Calculated properties

1. gaseous SeO2, name: selenium dioxide: G0W0@ωB97X-D3(BJ)//ωB97X-D3(BJ) binding energy of occupied level 1, counted from the highest, with levels of like energy grouped 11.8 eV, binding energy of occupied level 2, counted from the highest, with levels of like energy grouped 12.2 eV, binding energy of occupied level 3, counted from the highest, with levels of like energy grouped 15.2 eV, binding energy of occupied level 4, counted from the highest, with levels of like energy grouped 15.4 eV, binding energy of occupied level 5, counted from the highest, with levels of like energy grouped 15.6 eV
2. gaseous GaCl2(OPh), name: dichloro(phenoxo)gallium: G0W0@ωB97X-D3(BJ)//ωB97X-D3(BJ) binding energy of occupied level 1, counted from the highest, with levels of like energy grouped 8.8 eV
3. gaseous ScCl3(NH3), name: amminetrichloroscandium: G0W0@ωB97X-D3(BJ)//ωB97X-D3(BJ) (remark: not checked against measurements) binding energy of occupied level 1, counted from the highest, with levels of like energy grouped 11.2 eV, binding energy of occupied level 2, counted from the highest, with levels of like energy grouped 11.7 eV, binding energy of occupied level 3, counted from the highest, with levels of like energy grouped 12.2 eV, binding energy of occupied level 4, counted from the highest, with levels of like energy grouped 12.7 eV, binding energy of occupied level 5, counted from the highest, with levels of like energy grouped 14.6 eV, binding energy of occupied level 6, counted from the highest, with levels of like energy grouped 19.2 eV
4. gaseous Zn(OH)2, name: dihydroxozinc: G0W0@ωB97X-D3(BJ)//ωB97X-D3(BJ) binding energy of occupied level 1, counted from the highest, with levels of like energy grouped 11.3 eV
5. gaseous Re(OH), name: hydroxorhenium: G0W0@ωB97X-D3(BJ)//ωB97X-D3(BJ) (remark: not checked against measurements) binding energy of occupied level 1, counted from the highest, with levels of like energy grouped 7.1 eV, binding energy of occupied level 2, counted from the highest, with levels of like energy grouped 8.9 eV, binding energy of occupied level 3, counted from the highest, with levels of like energy grouped 9.1 eV, binding energy of occupied level 4, counted from the highest, with levels of like energy grouped 9.6 eV, binding energy of occupied level 5, counted from the highest, with levels of like energy grouped 9.9 eV, binding energy of occupied level 6, counted from the highest, with levels of like energy grouped 12.2 eV
6. gaseous FeI(CO)2, name: dicarbonyliodoiron: G0W0@ωB97X-D3(BJ)//ωB97X-D3(BJ) (remark: not checked against measurements) binding energy of occupied level 1, counted from the highest, with levels of like energy grouped 8.0 eV, binding energy of occupied level 2, counted from the highest, with levels of like energy grouped 8.3 eV, binding energy of occupied level 3, counted from the highest, with levels of like energy grouped 8.5 eV, binding energy of occupied level 4, counted from the highest, with levels of like energy grouped 8.9 eV, binding energy of occupied level 5, counted from the highest, with levels of like energy grouped 9.1 eV, binding energy of occupied level 6, counted from the highest, with levels of like energy grouped 9.3 eV
7. gaseous WCl6, name: tungsten hexachloride: G0W0@ωB97X-D3(BJ)//ωB97X-D3(BJ) (remark: not checked against measurements) binding energy of occupied level 1, counted from the highest, with levels of like energy grouped 11.2 eV, binding energy of occupied level 2, counted from the highest, with levels of like energy grouped 11.9 eV, binding energy of occupied level 3, counted from the highest, with levels of like energy grouped 13.6 eV, binding energy of occupied level 4, counted from the highest, with levels of like energy grouped 14.5 eV, binding energy of occupied level 5, counted from the highest, with levels of like energy grouped 15.3 eV, binding energy of occupied level 6, counted from the highest, with levels of like energy grouped 15.5 eV
8. gaseous MnI(CO)4, name: tetracarbonyliodomanganese: G0W0@ωB97X-D3(BJ)//ωB97X-D3(BJ) (remark: not checked against measurements) binding energy of occupied level 1, counted from the highest, with levels of like energy grouped 8.6 eV, binding energy of occupied level 2, counted from the highest, with levels of like energy grouped 9.1 eV, binding energy of occupied level 3, counted from the highest, with levels of like energy grouped 9.1 eV, binding energy of occupied level 4, counted from the highest, with levels of like energy grouped 9.5 eV, binding energy of occupied level 5, counted from the highest, with levels of like energy grouped 9.9 eV, binding energy of occupied level 6, counted from the highest, with levels of like energy grouped 10.4 eV
9. gaseous Mo(C6H6)(CO)3, name: (benzene)tricarbonylmolybdenum: G0W0@ωB97X-D3(BJ)//ωB97X-D3(BJ) (remark: not checked against measurements) binding energy of occupied level 1, counted from the highest, with levels of like energy grouped 7.4 eV, binding energy of occupied level 2, counted from the highest, with levels of like energy grouped 11.0 eV, binding energy of occupied level 3, counted from the highest, with levels of like energy grouped 13.2 eV, binding energy of occupied level 4, counted from the highest, with levels of like energy grouped 13.7 eV, binding energy of occupied level 5, counted from the highest, with levels of like energy grouped 14.5 eV, binding energy of occupied level 6, counted from the highest, with levels of like energy grouped 14.8 eV
10. gaseous MoCl2(NH2), name: amidodichloromolybdenum: G0W0@ωB97X-D3(BJ)//ωB97X-D3(BJ) (remark: not checked against measurements) binding energy of occupied level 1, counted from the highest, with levels of like energy grouped 8.7 eV, binding energy of occupied level 2, counted from the highest, with levels of like energy grouped 9.3 eV, binding energy of occupied level 3, counted from the highest, with levels of like energy grouped 9.3 eV, binding energy of occupied level 4, counted from the highest, with levels of like energy grouped 10.8 eV, binding energy of occupied level 5, counted from the highest, with levels of like energy grouped 11.7 eV, binding energy of occupied level 6, counted from the highest, with levels of like energy grouped 11.7 eV
11. gaseous MoF5(SH), name: pentafluoro(sulfanyl)molybdenum: G0W0@ωB97X-D3(BJ)//ωB97X-D3(BJ) (remark: not checked against measurements) binding energy of occupied level 1, counted from the highest, with levels of like energy grouped 11.3 eV, binding energy of occupied level 2, counted from the highest, with levels of like energy grouped 12.2 eV, binding energy of occupied level 3, counted from the highest, with levels of like energy grouped 14.6 eV, binding energy of occupied level 4, counted from the highest, with levels of like energy grouped 14.6 eV, binding energy of occupied level 5, counted from the highest, with levels of like energy grouped 15.0 eV, binding energy of occupied level 6, counted from the highest, with levels of like energy grouped 15.1 eV
12. gaseous GeH2MeCl, name: chloro(methyl)germane: G0W0@ωB97X-D3(BJ)//ωB97X-D3(BJ) binding energy of occupied level 1, counted from the highest, with levels of like energy grouped 11.1 eV, binding energy of occupied level 2, counted from the highest, with levels of like energy grouped 11.3 eV, binding energy of occupied level 3, counted from the highest, with levels of like energy grouped 12.5 eV, binding energy of occupied level 4, counted from the highest, with levels of like energy grouped 12.9 eV, binding energy of occupied level 5, counted from the highest, with levels of like energy grouped 13.0 eV, binding energy of occupied level 6, counted from the highest, with levels of like energy grouped 15.0 eV